DFT results

Within B3LYP-D4/C-PCM, the fourth intermediate in the aqueous cleavage of the Si-N bond of SiF3-NHSiH3 (a cluster model of silicon nitride) by water (helped by H2PO4⁻) (3 further explicit waters, etchant at 1 mol/L, associative path; at this point: adduct) is found to have a Si–N distance to the leaving group of 1.981 angstrom. Within B3LYP-D4/C-PCM, the third transition state in the aqueous cleavage of the Si-N bond of Si(OH)3-N(SiH3)2 (a cluster model of silicon nitride) by HF with H3PO4 (3 further explicit waters, etchant at 1 mol/L, its parts already together, associative path; at this point: H transfer) is found to have a Si–N distance to the leaving group of 1.814 angstrom and a magnitude of the imaginary wavenumber of 1008 cm^-1. gaseous Si(NH3) (name: amminesilicon) was studied in ωB97X-D3(BJ), where its distance between Si and N equals 2.097 angstrom. the fourth transition state in the aqueous cleavage of the Si-N bond of Si(NH2)3-NH2 (a cluster model of silicon nitride) by HF with H3PO4 (3 further explicit waters, etchant at 1 mol/L, its parts already together, associative path; at this point: Si-N breaks) was studied in B3LYP-D4/C-PCM, where its Si–N distance to the leaving group equals 2.941 angstrom and its magnitude of the imaginary wavenumber equals 104 cm^-1. Within B3LYP-D4/C-PCM, TS2 of Si-N scission by HF(aq) (silicon nitride modeled as the cluster Si(NH2)3-NH2) (3 further explicit waters, etchant at 1 mol/L, associative path; at this point: Si-N breaks) is found to have a Si–N distance to the leaving group of 2.879 angstrom and a magnitude of the imaginary wavenumber of 82 cm^-1. Within B3LYP-D4/C-PCM, the second intermediate in the aqueous cleavage of the Si-N bond of Si(NH2)2(OH)-NHSiH3 (a cluster model of silicon nitride) by acid hydrolysis with H3O⁺ (no further explicit waters, etchant at 1 mol/L, associative path; at this point: adduct) is found to have a Si–N distance to the leaving group of 1.965 angstrom. the second transition state in the aqueous cleavage of the Si-N bond of Si(OH)3-NHSiH3 (a cluster model of silicon nitride) by H2O2 (keeping its O-O bond) (3 further explicit waters, etchant at 1 mol/L, associative path; at this point: H transfer) was studied in B3LYP-D4/C-PCM, where its Si–N distance to the leaving group equals 1.810 angstrom and its magnitude of the imaginary wavenumber equals 699 cm^-1. the first transition state (TS1) along the pathway by which H3PO4 breaks the Si–N bond of Si(NH2)3-N(CH3)SiH3 (a cluster representing SiCN) in water (3 further explicit waters, etchant at 1 mol/L, associative path; at this point: Si-O forms and H transfer) was studied in B3LYP-D4/C-PCM, where its Si–N distance to the leaving group equals 1.701 angstrom, its magnitude of the imaginary wavenumber equals 81 cm^-1, its length of the forming Si–O bond equals 2.505 angstrom and its angle of the bond being formed to the leaving-group bond equals 82 degrees. Within ωB97X-D3(BJ), the gas-phase reaction Si(CH3)2(N(CH3)2)2 + Si(NH2)4 → Si(CH3)2(NH2)(N(CH3)2) + Si(NH2)3(N(CH3)2) (second reactant: a molecular model of an amino group; surface modeled: silicon nitride) is found to have a length of the first reactant's silicon–nitrogen bond undergoing reaction of 1.73 angstrom, a first-reactant Mayer bond order for the Si–N bond that undergoes reaction of 1.09, a Hirshfeld atomic charge on silicon in reactant 1 of 0.43 e, a length of the reacting Si–N bond in the second reactant of 1.72 angstrom, a Mayer bond order in reactant 2 of the Si–N bond involved in the reaction of 1.18 and a Hirshfeld charge of the silicon atom in the second reactant of 0.46 e. Within B3LYP-D4/C-PCM, the second transition state in the aqueous cleavage of the Si-N bond of Si(OH)3-NHSiH3 (a cluster model of silicon nitride) by water (3 further explicit waters, in pure water, associative path; at this point: Si-N breaks) is found to have a Si–N distance to the leaving group of 2.447 angstrom and a magnitude of the imaginary wavenumber of 161 cm^-1. the third transition state in the aqueous cleavage of the Si-N bond of Si(NH2)3-N(SiH3)2 (a cluster model of silicon nitride) by HF with acetic acid (3 further explicit waters, etchant at 1 mol/L, its parts already together, associative path; at this point: Si-O forms) was studied in B3LYP-D4/C-PCM, where its Si–N distance to the leaving group equals 1.759 angstrom, its magnitude of the imaginary wavenumber equals 86 cm^-1, its length of the forming Si–O bond equals 2.633 angstrom and its angle of the bond being formed to the leaving-group bond equals 170 degrees. the first transition state in the aqueous cleavage of the Si-N bond of Si(NH2)3-N(SiH3)2 (a cluster model of silicon nitride) by water (helped by H2PO4⁻) (3 further explicit waters, etchant at 1 mol/L, associative path; at this point: Si-O forms) was studied in B3LYP-D4/C-PCM, where its Si–N distance to the leaving group equals 1.716 angstrom, its magnitude of the imaginary wavenumber equals 63 cm^-1, its length of the forming Si–O bond equals 3.040 angstrom and its angle of the bond being formed to the leaving-group bond equals 83 degrees. the first transition state in the aqueous cleavage of the Si-N bond of Si(OH)3-NH2 (a cluster model of silicon nitride) by F⁻ (3 further explicit waters, etchant at 1 mol/L, associative path; at this point: Si-F forms) was studied in B3LYP-D4/C-PCM, where its Si–N distance to the leaving group equals 1.731 angstrom, its magnitude of the imaginary wavenumber equals 161 cm^-1, its length of the forming Si–F bond equals 2.242 angstrom and its angle of the bond being formed to the leaving-group bond equals 82 degrees. TS2 of Si-N scission by H3PO4(aq) (silicon nitride modeled as the cluster Si(OH)3-NHSiF3) (3 further explicit waters, etchant at 1 mol/L, associative path; at this point: H transfer) was studied in B3LYP-D4/C-PCM, where its Si–N distance to the leaving group equals 1.739 angstrom and its magnitude of the imaginary wavenumber equals 568 cm^-1. Within B3LYP-D4/C-PCM, the second transition state for cleavage of the Si-N bond in the silicon nitride cluster model Si(NH2)2(OH)-NH2 by aqueous OH⁻ (3 further explicit waters, etchant at 1 mol/L, associative path; at this point: H transfer) is found to have a Si–N distance to the leaving group of 1.844 angstrom and a magnitude of the imaginary wavenumber of 965 cm^-1. TS3 of the aqueous Si(NHSiH3)2F-NHSiH3 + H2O reaction assisted by NH3 (Si–N cleavage, cluster model of SiN_x) (3 further explicit waters, etchant at 1 mol/L, associative path; at this point: Si-N breaks) was studied in B3LYP-D4/C-PCM, where its Si–N distance to the leaving group equals 2.615 angstrom and its magnitude of the imaginary wavenumber equals 86 cm^-1. the second intermediate in the aqueous cleavage of the Si-N bond of Si(NHSiH3)3-NH2 (a cluster model of silicon nitride) by water (helped by ethylenediamine) (3 further explicit waters, etchant at 1 mol/L, associative path; at this point: adduct) was studied in B3LYP-D4/C-PCM, where its Si–N distance to the leaving group equals 2.126 angstrom, its new Si–O bond length equals 1.717 angstrom and its new bond–leaving group bond angle equals 176 degrees. the third intermediate in the aqueous cleavage of the Si-N bond of Si(NH2)2F-NHSiH3 (a cluster model of silicon nitride) by HF (4 further explicit waters, etchant at 1 mol/L, associative path; at this point: adduct) was studied in B3LYP-D4/C-PCM, where its Si–N distance to the leaving group equals 1.782 angstrom, its new Si–O bond length equals 1.762 angstrom and its new bond–leaving group bond angle equals 91 degrees. Within B3LYP-D4/C-PCM, the SiF3–NH2 molecule in water (before any attack on the bond shown by the dash) is found to have a Si–N distance to the leaving group of 1.658 angstrom. the first transition state in the aqueous cleavage of the Si-N bond of Si(NH2)2(OH)-NHSiH3 (a cluster model of silicon nitride) by acetic acid (3 further explicit waters, etchant at 1 mol/L, associative path; at this point: Si-O forms) was studied in B3LYP-D4/C-PCM, where its Si–N distance to the leaving group equals 1.713 angstrom, its magnitude of the imaginary wavenumber equals 130 cm^-1, its length of the forming Si–O bond equals 2.373 angstrom and its angle of the bond being formed to the leaving-group bond equals 84 degrees. Within B3LYP-D4/C-PCM, the first transition state in the aqueous cleavage of the Si-N bond of SiH(OH)2-NHSiH3 (a cluster model of silicon nitride) by HF (3 further explicit waters, etchant at 1 mol/L, associative path; at this point: Si-F forms) is found to have a Si–N distance to the leaving group of 1.845 angstrom, a magnitude of the imaginary wavenumber of 148 cm^-1, a length of the forming Si–F bond of 2.307 angstrom and an angle of the bond being formed to the leaving-group bond of 74 degrees. gaseous Si(NH3)⁺ (doublet, cation of: amminesilicon) was studied in ωB97X-D3(BJ), where its distance between Si and N equals 1.990 angstrom. Within B3LYP-D4/C-PCM, the first intermediate in the aqueous cleavage of the Si-N bond of Si(NHSiH3)2F-NHSiH3 (a cluster model of silicon nitride) by NH2OH (by its O) (3 further explicit waters, etchant at 1 mol/L, associative path; at this point: adduct) is found to have a Si–N distance to the leaving group of 1.745 angstrom, a new Si–O bond length of 1.856 angstrom and a new bond–leaving group bond angle of 91 degrees. Within B3LYP-D4/C-PCM, the second transition state in the aqueous cleavage of the Si-N bond of Si(NH2)3-NH2 (a cluster model of silicon nitride) by NH2OH (by its O) (3 further explicit waters, etchant at 1 mol/L, associative path; at this point: Si-N breaks) is found to have a Si–N distance to the leaving group of 3.111 angstrom and a magnitude of the imaginary wavenumber of 52 cm^-1.